non-crystalline In–Ga–Zn oxide with [In]:[Ga]:[Zn] = 1:1:2, O atom (neighbours Zn at 1.87 Å (which has 3 O), Zn at 1.97 Å (4 O), In at 2.05 Å (6 O); 4.19 Å from the defect) at an O vacancy holding one H (charge 0; as H on metal; the missing O was bonded to 1 Ga and 2 Zn; nearest metals Ga at 1.8 Å, Zn at 2.1 Å, Zn at 2.7 Å, Zn at 2.8 Å and Zn at 3.7 Å) / LAK on r2SCAN geometries (remark: a learned potential made the glass; it may ionize in a larger cell; this form is never the stable one in HSE06) / N_s↑ − N_s↓ in the atom's PAW sphere 0.007 electrons / α minus β p-electron population in the atom's PAW sphere 0.061 electrons
amorphous InGaZnO4 quenched at 3 K/ps, Zn atom (neighbours O at 2.01, 2.01, 2.05 and 2.12 Å; nearest metal Ga at 2.68 Å; 2.0 Å from the defect) at an O vacancy (charge +1; the missing O was bonded to 2 Ga and 1 Zn; nearest metals Ga at 1.8 Å, Zn at 2.0 Å, Ga at 2.6 Å, Ga at 3.0 Å and Zn at 3.5 Å) / LAK on r2SCAN geometries (remark: a learned potential made the glass; this form is never the stable one in HSE06) / N_s↑ − N_s↓ in the atom's PAW sphere 0.007 electrons / α minus β p-electron population in the atom's PAW sphere 0.011 electrons / d-projected spin population within the atomic PAW sphere 0.007 electrons
amorphous In-Zn oxide (In:Zn = 1:5), In atom (neighbours O at 2.11, 2.11, 2.12, 2.17 and 2.32 Å; nearest metal Zn at 2.89 Å; 2.74 Å from the defect) at interstitial H (charge 0; as H on metal; nearest metals Zn at 1.6 Å, Zn at 1.8 Å, In at 2.7 Å, Zn at 2.9 Å and Zn at 2.9 Å) / HSE06 on r2SCAN geometries (remark: a learned potential made the glass; the structure isn't a minimum in HSE06; this form is never the stable one in HSE06) / N_s↑ − N_s↓ in the atom's PAW sphere -0.002 electrons / α minus β p-electron population in the atom's PAW sphere -0.003 electrons / d-projected spin population within the atomic PAW sphere -0.001 electrons
amorphous indium zinc oxide with an atomic In:Zn ratio of 2:1, In atom (neighbours O at 2.08, 2.12, 2.14 and 2.15 Å; H at 1.86 Å; nearest metal Zn at 3.13 Å; 1.86 Å from the defect) at an O vacancy holding two H (charge +1; as two H on metals; the missing O was bonded to 2 In and 2 Zn; nearest metals Zn at 2.1 Å, In at 2.3 Å, In at 2.5 Å, In at 3.0 Å and Zn at 3.3 Å) / HSE06 on r2SCAN geometries (remark: a learned potential made the glass; the structure isn't a minimum in HSE06; this form is never the stable one in HSE06) / N_s↑ − N_s↓ in the atom's PAW sphere -0.007 electrons / α minus β p-electron population in the atom's PAW sphere 0.000 electrons / d-projected spin population within the atomic PAW sphere 0.013 electrons
amorphous Ga-Zn oxide (Ga:Zn = 5:1), Ga atom (neighbours O at 1.79, 1.84, 1.89 and 1.92 Å; nearest metal Ga at 3.01 Å; 4.45 Å from the defect) at an O vacancy holding one H (charge 0; as H on metal; the missing O was bonded to 3 Ga; nearest metals Ga at 1.7 Å, Ga at 1.8 Å, Ga at 2.4 Å, Ga at 3.4 Å and Ga at 3.7 Å) / HSE06 on r2SCAN geometries (remark: a learned potential made the glass; this form is never the stable one in HSE06) / N_s↑ − N_s↓ in the atom's PAW sphere 0.001 electrons / α minus β p-electron population in the atom's PAW sphere 0.002 electrons / d-projected spin population within the atomic PAW sphere 0.001 electrons
amorphous In-Zn oxide (In:Zn = 1:2), Zn atom (neighbours O at 1.93, 1.93 and 1.94 Å; H at 1.78 Å; nearest metal Zn at 3.07 Å; 1.78 Å from the defect) at interstitial H (charge 0; as H on metal; nearest metals Zn at 1.8 Å, Zn at 1.8 Å, In at 3.0 Å, In at 3.1 Å and Zn at 3.2 Å) / HSE06 on r2SCAN geometries (remark: a learned potential made the glass; the structure isn't a minimum in HSE06; this form is never the stable one in HSE06) / N_s↑ − N_s↓ in the atom's PAW sphere -0.008 electrons / α minus β p-electron population in the atom's PAW sphere 0.021 electrons / d-projected spin population within the atomic PAW sphere 0.044 electrons
non-crystalline In–Ga–Zn oxide with [In]:[Ga]:[Zn] = 1:2:1, In atom (neighbours O at 2.04, 2.11, 2.15, 2.15 and 2.17 Å; nearest metal Zn at 3.12 Å; 2.61 Å from the defect) at an O vacancy (charge +1; the missing O was bonded to 3 In and 1 Ga; nearest metals In at 2.4 Å, In at 2.4 Å, In at 2.6 Å, Ga at 2.9 Å and Zn at 3.1 Å) / HSE06 on r2SCAN geometries (remark: a learned potential made the glass; it may ionize in a larger cell; this form is never the stable one in HSE06) / N_s↑ − N_s↓ in the atom's PAW sphere 0.004 electrons / α minus β p-electron population in the atom's PAW sphere -0.001 electrons / d-projected spin population within the atomic PAW sphere 0.000 electrons
amorphous indium zinc oxide with an atomic In:Zn ratio of 1:1, H atom (neighbours Zn at 1.70 Å (which has 5 O), In at 2.07 Å (4 O), In at 2.43 Å (5 O); nearest O at 2.40 and 2.41 Å) with the most spin in its sphere at interstitial H (charge 0; as H on metal; nearest metals Zn at 1.7 Å, In at 2.1 Å, In at 2.4 Å, In at 3.0 Å and In at 3.3 Å) / HSE06 on r2SCAN geometries (remark: a learned potential made the glass; the structure isn't a minimum in HSE06; this form is never the stable one in HSE06) / N_s↑ − N_s↓ in the atom's PAW sphere 0.192 electrons
In2O3 (amorphous), In atom (neighbours O at 2.09, 2.10, 2.16 and 2.18 Å; nearest metal In at 3.31 Å; 1.98 Å from the defect) with the most spin in its sphere at an O vacancy (charge +1; the missing O was bonded to 4 In; nearest metals In at 2.0 Å, In at 2.2 Å, In at 2.3 Å, In at 2.7 Å and In at 3.4 Å) / r²SCAN (remark: a learned potential made the glass; it may ionize in a larger cell; this form is never the stable one in HSE06) / N_s↑ − N_s↓ in the atom's PAW sphere 0.057 electrons / α minus β p-electron population in the atom's PAW sphere 0.044 electrons / d-projected spin population within the atomic PAW sphere 0.008 electrons
amorphous gallium zinc oxide with an atomic Ga:Zn ratio of 1:1, O atom (neighbours Ga at 1.86 Å (which has 4 O), Ga at 1.88 Å (4 O), Ga at 1.92 Å (3 O); 3.09 Å from the defect) at an O vacancy (charge +1; the missing O was bonded to 2 Ga and 1 Zn; nearest metals Ga at 1.8 Å, Zn at 2.2 Å, Ga at 2.9 Å, Zn at 2.9 Å and Ga at 3.2 Å) / LAK on r2SCAN geometries (remark: a learned potential made the glass; this form is never the stable one in HSE06) / N_s↑ − N_s↓ in the atom's PAW sphere 0.006 electrons / α minus β p-electron population in the atom's PAW sphere 0.037 electrons
amorphous indium zinc oxide with an atomic In:Zn ratio of 1:3, In atom (neighbours O at 2.12, 2.19, 2.20, 2.20, 2.24 and 2.33 Å; nearest metal Zn at 2.96 Å; 4.71 Å from the defect) at an O vacancy holding two H (charge +1; as two H on metals; the missing O was bonded to 4 Zn; nearest metals Zn at 1.7 Å, Zn at 2.0 Å, Zn at 2.5 Å, Zn at 3.2 Å and Zn at 3.5 Å) / r²SCAN (remark: a learned potential made the glass; the structure isn't a minimum in HSE06; this form is never the stable one in HSE06) / N_s↑ − N_s↓ in the atom's PAW sphere -0.001 electrons / α minus β p-electron population in the atom's PAW sphere -0.001 electrons / d-projected spin population within the atomic PAW sphere 0.000 electrons
amorphous indium zinc oxide with an atomic In:Zn ratio of 5:1, In atom (neighbours O at 2.01, 2.10, 2.18, 2.22 and 2.22 Å; nearest metal Zn at 2.99 Å; 5.12 Å from the defect) at an O vacancy (charge +1; the missing O was bonded to 3 In; nearest metals In at 2.3 Å, In at 2.4 Å, In at 2.8 Å, In at 3.0 Å and In at 3.2 Å) / HSE06 on r2SCAN geometries (remark: a learned potential made the glass; it may ionize in a larger cell; this form is never the stable one in HSE06) / N_s↑ − N_s↓ in the atom's PAW sphere 0.004 electrons / α minus β p-electron population in the atom's PAW sphere 0.001 electrons / d-projected spin population within the atomic PAW sphere 0.000 electrons
non-crystalline In–Ga–Zn oxide with [In]:[Ga]:[Zn] = 3:2:1, In atom (neighbours O at 2.16, 2.17, 2.18, 2.20, 2.22 and 2.31 Å; nearest metal Zn at 3.20 Å; 4.37 Å from the defect) at an O vacancy (charge +1; the missing O was bonded to 2 In and 1 Ga; nearest metals In at 1.8 Å, In at 2.1 Å, Ga at 2.3 Å, In at 3.0 Å and Ga at 3.4 Å) / r²SCAN (remark: a learned potential made the glass; it may ionize in a larger cell; this form is never the stable one in HSE06) / N_s↑ − N_s↓ in the atom's PAW sphere 0.003 electrons / α minus β p-electron population in the atom's PAW sphere 0.000 electrons / d-projected spin population within the atomic PAW sphere 0.000 electrons
amorphous In-Ga-Zn oxide (In:Ga:Zn = 4:1:1), O atom (neighbours In at 2.12 Å (which has 5 O), In at 2.20 Å (5 O), In at 2.20 Å (6 O), In at 2.22 Å (6 O); 3.11 Å from the defect) at an O vacancy (charge +1; the missing O was bonded to 4 In; nearest metals In at 2.2 Å, In at 2.3 Å, In at 2.5 Å, In at 2.7 Å and Ga at 3.3 Å) / LAK on r2SCAN geometries (remark: a learned potential made the glass; it may ionize in a larger cell; this form is never the stable one in HSE06) / N_s↑ − N_s↓ in the atom's PAW sphere 0.008 electrons / α minus β p-electron population in the atom's PAW sphere 0.052 electrons
Ga2O3 (amorphous), Ga atom (neighbours O at 1.87, 1.91 and 1.92 Å; H at 2.16 Å; nearest metal Ga at 2.81 Å; 1.84 Å from the defect) with the most spin in its sphere at an O vacancy holding one H (charge 0; as H on metal; the missing O was bonded to 3 Ga; nearest metals Ga at 1.8 Å, Ga at 1.9 Å, Ga at 2.1 Å, Ga at 3.1 Å and Ga at 3.3 Å) / r²SCAN (remark: a learned potential made the glass; this form is never the stable one in HSE06) / N_s↑ − N_s↓ in the atom's PAW sphere 0.119 electrons / α minus β p-electron population in the atom's PAW sphere 0.084 electrons / d-projected spin population within the atomic PAW sphere 0.003 electrons
amorphous gallium zinc oxide with an atomic Ga:Zn ratio of 1:5, H atom (neighbours Ga at 1.57 Å (which has 3 O); nearest O at 2.62 and 2.78 Å) at an O vacancy holding one H (charge 0; as H on metal; the missing O was bonded to 1 Ga and 2 Zn; nearest metals Ga at 1.6 Å, Zn at 2.1 Å, Zn at 2.9 Å, Zn at 3.1 Å and Zn at 3.5 Å) / LAK on r2SCAN geometries (remark: a learned potential made the glass; this form is never the stable one in HSE06) / N_s↑ − N_s↓ in the atom's PAW sphere 0.006 electrons
amorphous indium gallium oxide with an atomic In:Ga ratio of 1:5, Ga atom (neighbours O at 1.85, 1.90, 1.91, 1.98 and 2.13 Å; nearest metal Ga at 2.91 Å; 5.05 Å from the defect) at an O vacancy holding one H (charge 0; as H on metal; the missing O was bonded to 1 In and 3 Ga; nearest metals Ga at 1.9 Å, Ga at 2.1 Å, In at 2.3 Å, Ga at 2.3 Å and In at 3.5 Å) / r²SCAN (remark: a learned potential made the glass; it may ionize in a larger cell; this form is never the stable one in HSE06) / N_s↑ − N_s↓ in the atom's PAW sphere 0.007 electrons / α minus β p-electron population in the atom's PAW sphere 0.006 electrons / d-projected spin population within the atomic PAW sphere 0.001 electrons
non-crystalline In–Ga–Zn oxide with [In]:[Ga]:[Zn] = 2:1:3, O atom (neighbours Zn at 1.93 Å (which has 4 O), Zn at 2.01 Å (4 O), In at 2.13 Å (6 O), Zn at 2.14 Å (4 O); H at 2.17 Å; 2.17 Å from the defect) with the most spin in its sphere at interstitial H (charge 0; as H on metal; nearest metals Zn at 1.6 Å, Zn at 1.7 Å, Zn at 1.9 Å, Zn at 3.2 Å and Zn at 3.2 Å) / LAK on r2SCAN geometries (remark: a learned potential made the glass; the structure isn't a minimum in HSE06; this form is never the stable one in HSE06) / N_s↑ − N_s↓ in the atom's PAW sphere 0.007 electrons / α minus β p-electron population in the atom's PAW sphere 0.151 electrons
amorphous indium gallium oxide with an atomic In:Ga ratio of 3:1, In atom (neighbours O at 2.09, 2.11, 2.16, 2.17 and 2.58 Å; nearest metal In at 2.90 Å; 3.7 Å from the defect) at an O vacancy holding one H (charge 0; as H on metal; the missing O was bonded to 2 In and 2 Ga; nearest metals Ga at 2.0 Å, In at 2.3 Å, Ga at 2.4 Å, In at 2.4 Å and Ga at 3.4 Å) / LAK on r2SCAN geometries (remark: a learned potential made the glass; it may ionize in a larger cell; this form is never the stable one in HSE06) / N_s↑ − N_s↓ in the atom's PAW sphere 0.045 electrons / α minus β p-electron population in the atom's PAW sphere 0.047 electrons / d-projected spin population within the atomic PAW sphere 0.013 electrons
non-crystalline In–Ga–Zn oxide with [In]:[Ga]:[Zn] = 2:1:2, H atom (neighbours Zn at 1.79 Å (which has 3 O), In at 1.96 Å (4 O), In at 2.42 Å (5 O); nearest O at 2.84 and 2.85 Å) at an O vacancy holding two H (charge +1; as two H on metals; the missing O was bonded to 3 In and 1 Zn; nearest metals In at 2.0 Å, Zn at 2.1 Å, In at 2.3 Å, In at 2.5 Å and Zn at 3.6 Å) / r²SCAN (remark: a learned potential made the glass; the structure isn't a minimum in HSE06; this form is never the stable one in HSE06) / N_s↑ − N_s↓ in the atom's PAW sphere 0.022 electrons
amorphous indium gallium oxide with an atomic In:Ga ratio of 1:2, O atom (neighbours Ga at 1.82 Å (which has 4 O), Ga at 1.98 Å (5 O), In at 2.11 Å (5 O); 2.43 Å from the defect) at an O vacancy (charge +1; the missing O was bonded to 1 In and 2 Ga; nearest metals Ga at 1.8 Å, Ga at 2.0 Å, In at 2.3 Å, In at 3.3 Å and Ga at 3.5 Å) / r²SCAN (remark: a learned potential made the glass; it may ionize in a larger cell; this form is never the stable one in HSE06) / N_s↑ − N_s↓ in the atom's PAW sphere 0.008 electrons / α minus β p-electron population in the atom's PAW sphere 0.040 electrons
amorphous gallium zinc oxide with an atomic Ga:Zn ratio of 2:1, Zn atom (neighbours O at 1.97, 2.09, 2.12, 2.16 and 2.21 Å; nearest metal Zn at 2.82 Å; 2.71 Å from the defect) at an O vacancy holding two H (charge +1; as two H on metals; the missing O was bonded to 2 Ga and 2 Zn; nearest metals Ga at 2.2 Å, Zn at 2.4 Å, Ga at 2.4 Å, Zn at 2.6 Å and Ga at 3.6 Å) / HSE06 on r2SCAN geometries (remark: a learned potential made the glass; this form is never the stable one in HSE06) / N_s↑ − N_s↓ in the atom's PAW sphere -0.002 electrons / α minus β p-electron population in the atom's PAW sphere -0.002 electrons / d-projected spin population within the atomic PAW sphere 0.000 electrons
non-crystalline In–Ga–Zn oxide with [In]:[Ga]:[Zn] = 1:4:1, O atom (neighbours Ga at 1.85 Å (which has 3 O), In at 2.14 Å (5 O), In at 2.19 Å (6 O); 3.09 Å from the defect) at an O vacancy (charge +1; the missing O was bonded to 3 Ga; nearest metals Ga at 1.6 Å, Ga at 1.8 Å, Ga at 2.4 Å, Ga at 3.6 Å and Ga at 3.7 Å) / r²SCAN (remark: a learned potential made the glass; this form is never the stable one in HSE06) / N_s↑ − N_s↓ in the atom's PAW sphere 0.005 electrons / α minus β p-electron population in the atom's PAW sphere 0.057 electrons
amorphous In-Ga-Zn oxide (In:Ga:Zn = 1:3:6), O atom (neighbours Zn at 1.88 Å (which has 4 O), Zn at 1.91 Å (4 O), In at 2.13 Å (5 O); 2.81 Å from the defect) at an O vacancy (charge +1; the missing O was bonded to 1 Ga and 3 Zn; nearest metals Zn at 1.8 Å, Zn at 2.1 Å, Zn at 2.3 Å, Ga at 2.7 Å and Zn at 2.9 Å) / r²SCAN (remark: a learned potential made the glass; this form is never the stable one in HSE06) / N_s↑ − N_s↓ in the atom's PAW sphere 0.006 electrons / α minus β p-electron population in the atom's PAW sphere 0.047 electrons
non-crystalline In–Ga–Zn oxide with [In]:[Ga]:[Zn] = 3:1:1, In atom (neighbours O at 2.08, 2.12, 2.22 and 2.33 Å; nearest metal Zn at 3.25 Å; 2.24 Å from the defect) with the most spin in its sphere at an O vacancy (charge +1; the missing O was bonded to 4 In; nearest metals In at 2.2 Å, In at 2.2 Å, In at 2.3 Å, In at 2.3 Å and Ga at 3.8 Å) / HSE06 on r2SCAN geometries (remark: a learned potential made the glass; it may ionize in a larger cell; this form is never the stable one in HSE06) / N_s↑ − N_s↓ in the atom's PAW sphere 0.146 electrons / α minus β p-electron population in the atom's PAW sphere 0.090 electrons / d-projected spin population within the atomic PAW sphere 0.004 electrons
non-crystalline In–Ga–Zn oxide with [In]:[Ga]:[Zn] = 5:1:6, O atom (neighbours Zn at 1.95 Å (which has 4 O), Zn at 1.98 Å (4 O), Zn at 2.04 Å (5 O), In at 2.21 Å (4 O); 3.39 Å from the defect) at an O vacancy (charge +1; the missing O was bonded to 1 In, 1 Ga and 2 Zn; nearest metals Ga at 1.9 Å, In at 2.0 Å, Zn at 2.0 Å, Zn at 2.8 Å and Zn at 2.9 Å) / LAK on r2SCAN geometries (remark: a learned potential made the glass; it may ionize in a larger cell; this form is never the stable one in HSE06) / N_s↑ − N_s↓ in the atom's PAW sphere 0.004 electrons / α minus β p-electron population in the atom's PAW sphere 0.045 electrons
amorphous In-Ga oxide (In:Ga = 2:1), Ga atom (neighbours O at 1.82, 1.84, 1.85 and 1.88 Å; nearest metal In at 3.05 Å; 4.75 Å from the defect) at an O vacancy (charge +1; the missing O was bonded to 2 In and 2 Ga; nearest metals Ga at 1.8 Å, In at 2.5 Å, Ga at 2.6 Å, In at 2.8 Å and Ga at 3.4 Å) / HSE06 on r2SCAN geometries (remark: a learned potential made the glass; it may ionize in a larger cell; this form is never the stable one in HSE06) / N_s↑ − N_s↓ in the atom's PAW sphere 0.005 electrons / α minus β p-electron population in the atom's PAW sphere 0.004 electrons / d-projected spin population within the atomic PAW sphere 0.001 electrons
non-crystalline In–Ga–Zn oxide with [In]:[Ga]:[Zn] = 1:3:2, In atom (neighbours O at 2.00, 2.13, 2.17, 2.19 and 2.21 Å; nearest metal Ga at 3.05 Å; 5.24 Å from the defect) at an O vacancy holding one H (charge 0; as H on metal; the missing O was bonded to 1 In and 2 Ga; nearest metals Ga at 1.6 Å, Ga at 1.9 Å, In at 2.5 Å, Zn at 3.3 Å and In at 3.5 Å) / LAK on r2SCAN geometries (remark: a learned potential made the glass; it may ionize in a larger cell; this form is never the stable one in HSE06) / N_s↑ − N_s↓ in the atom's PAW sphere 0.002 electrons / α minus β p-electron population in the atom's PAW sphere 0.000 electrons / d-projected spin population within the atomic PAW sphere 0.001 electrons